Simulation summary

At the DFT (PBEsol) level, MnV2O6 [C2/m] shows an average distance from the Mn site to its 6 nearest neighbors of 2.087 Å. At the DFT (PBEsol) level, MnTa2W2Cr [C2/m] shows an average distance from the Mn site to its 6 nearest neighbors of 2.511 Å. According to DFT (PBEsol), Sr2MnTeO6 [C2/m] (remark: doubtful) has an average distance from the Mn site to its 6 nearest neighbors of 2.111 Å. At the DFT (PBE) level, Mn2NbMoO8 [Pm] shows an average distance from the Mn site to its 6 nearest neighbors of 1.994 Å.